Calculated properties

Q: What does r2SCAN+U give for Mn2TiV3(PO4)6 in P1?
A: The heat of formation is -2.58 eV per atom.

Task: estimate the r²SCAN result for Sr2Pt4Sn3Sb in P-4m2.
Answer: density of states at the Fermi level 0.44 per eV per atom

Task: estimate the r²SCAN result for YPd2In3 in Immm.
Answer: interband imaginary permittivity ε″ at 3 eV 12 and interband imaginary permittivity ε″ at 5 eV 5.9

Task: estimate the r²SCAN result for YZr2 in Cmcm.
Answer: ε1 at 633 nm -4.2 and imaginary part of the relative permittivity at 633 nm 24

Task: estimate the r²SCAN result for IrSnP in P21/c.
Answer: calculated VBM–CBM gap 0.00 eV

Q: What does HSE give for beta-Zn2V2O7 in C2/m?
A: The calculated VBM–CBM gap is 3.58 eV.

Task: estimate the r²SCAN result for Na3In3IrO8 in R-3m.
Answer: cell volume per atom 12.9 Å³ per atom

Task: estimate the r²SCAN result for CoIr3 in P-6m2.
Answer: total DOS at the Fermi energy calculated with SOC 0.92 per eV per atom and SOC-corrected cohesive energy 5.91 eV per atom

Q: What does r2SCAN+rVV10 give for RbYBe2Cl8 in R-3?
A: The hole effective mass in the ab plane is 4.5 mₑ.

Q: What does r²SCAN give for Ca5AgO6 in C2/m?
A: The rate of change of the band gap with pressure is -8.2 meV/GPa, the calculated change in band gap per unit volumetric strain is 0.93 eV, the calculated volume deformation potential of the minimum direct band gap is 0.91 eV, the logarithmic volume derivative of the magnetic moment is 0.18 and the bulk modulus −V(∂P/∂V) is 113 GPa.

Q: What does r²SCAN give for Y3Ir2PtZn3 in P-62m?
A: The interband imaginary permittivity ε″ at 3 eV is 17 and the interband imaginary permittivity ε″ at 5 eV is 6.7.

Task: estimate the HSE result for MgZn6Mn12O24 in P1.
Answer: calculated VBM–CBM gap 2.20 eV

Q: What does r²SCAN give for YSc5Au6 in Immm?
A: The cell volume per atom is 20.0 Å³ per atom.

Q: What does r²SCAN give for Ti2Fe2IrPtAl2 in P-4m2?
A: The density of states at the Fermi level is 0.23 per eV per atom.

Q: What does r2SCAN + spin-orbit coupling give for RbLiCdO2 in C2/m?
A: The energy separation of the spin-split valence bands is 0.00 meV, the spin-splitting parameter α of the valence band is 0.00 eV Å, the conduction-electron spin splitting is 0.00 meV and the SOC-induced spin-splitting parameter α (conduction band) is 0.00 eV Å.

Task: estimate the r²SCAN result for KLa5S8 in I-4.
Answer: E_hull 4 meV per atom, cohesive energy 5.58 eV per atom and mass density 4.79 g/cm³

Q: What does r2SCAN+U+rVV10 shifted to the HSE06 gap give for NH4VBr3 in P6_3?
A: The index of refraction at 589 nm for light polarized perpendicular to the c-axis is 1.85 and the real part of the refractive index for E ∥ c at 589 nm is 1.88.

Task: estimate the r²SCAN result for Ti4CoIr3 in I4/mmm.
Answer: ρλ figure of merit along the worst transport axis 19.3 ×10⁻¹⁶ Ω m²

Task: estimate the r²SCAN result for BaPd2In2 in P4/nmm.
Answer: heat of formation -0.68 eV per atom

Task: estimate the r2SCAN+rVV10 result for Ce6PaS12 in R-3.
Answer: density of states at the Fermi level 1.06 per eV per atom

Q: What does r²SCAN give for La3OS3 in Pnma?
A: The minimum lanthanum–oxygen bond distance d_min is 2.35 Å and the minimum lanthanum–sulfur bond distance d_min is 2.88 Å.

Task: estimate the r²SCAN result for Mn3Ni in Pmmn.
Answer: maximum sphere-projected spin moment 3.64 μ_B

Q: What does r²SCAN give for MnCoAl5 in P4/mmm?
A: The unsigned quadrupole coupling constant (QCC) of Co is 32.8 MHz and the maximum cobalt nuclear quadrupole resonance (NQR) frequency is 7.03 MHz.

Q: What does r²SCAN give for Ba2MgH6 in P-3m1?
A: The electron effective mass in the ab plane is 0.80 mₑ and the me*[001] is 0.21 mₑ.